Ru2Pt2GeSi3 (Pm, monoclinic) / GGA-PBEsol / mean distance from the Ru site to its 10 nearest neighbours: 2.656 Å
Nb6AlSiC4 (P-6m2) / GGA-PBE / formation energy: -0.61 eV/atom
NbAlSr3O7 (I4mm, tetragonal) / GGA-PBEsol / density: 5.277 g/cm³ / mean distance to the nearest neighbour: 2.070 Å / lattice constant a: 3.897 Å / lattice constant c: 20.50 Å / mean distance from the Al site to its 5 nearest neighbours: 1.940 Å
LiInO2 (P4/nmm), -0.75% biaxial strain in the (001) plane / PBE+D3(BJ) (remark: doubtful) / mean electronic relative permittivity: 4.617
zinc arsenide (Zn3As2) (Pn-3m, cubic) / GGA-PBE (remark: doubtful) / density of states within about 0.2 eV of the Fermi level: 0.139 states/eV per atom
stishovite (silicon dioxide) (P42/mnm, tetragonal), -1.2% uniaxial strain along [110] / MACE-MPA-0 (machine-learned potential) / energy relative to the unstrained cell: 1.949 meV/atom / uniaxial stress, positive in tension: -6.506 GPa
Nb2LiNaO6 (R3, rhombohedral), at 1.5 GPa / PBE0@PBE / computed band gap: 5.79 eV
PdRb2Te2 (Immm, orthorhombic), +3% biaxial strain in the (001) plane, other dimensions held / LDA / energy relative to the unstrained cell: 12.71 meV/atom / mean in-plane stress, positive in tension: 2.079 GPa
vanadium dioxide (VO2) (Fm-3m, cubic) / vdW-DF-cx+U / density of states within about 0.2 eV of the Fermi level: 0.640 states/eV per atom / mean Fermi velocity: 1.684 10⁵ m/s / spin polarisation near the Fermi level: 97.74 % / shear modulus (Hill average): 110.1 GPa / Young's modulus (Hill average): 289.4 GPa / elastic constant C11: 570.4 GPa
InAl7N4P4 (Cm, monoclinic), +2% biaxial strain in the (010) plane / LDA / energy relative to the unstrained cell: 9.574 meV/atom / mean in-plane stress, positive in tension: 5.053 GPa
BaAl2SnO6 (R3), on the lattice of PbAl2SnO6 / PBE0@PBE / computed smallest direct gap: 4.069 eV
GaCaN (P4/nmm, tetragonal), +0.8% biaxial strain in the (001) plane / GGA-PBEsol / lattice constant a: 3.567 Å / lattice constant c: 7.444 Å / density: 4.341 g/cm³ / mean distance to the nearest neighbour: 2.023 Å / shortest distance from N to its first shell of neighbours: 1.843 Å / longest distance from N to its first shell of neighbours: 1.843 Å [expt.: unstrained GaCaN (Z phase, filled θ-CuTi type, P4/nmm): a = 3.57, c = 7.558 Å; unstrained GaCaN (phase not stated): density = 4.268 g/cm³ (tetragonal, X-ray density)]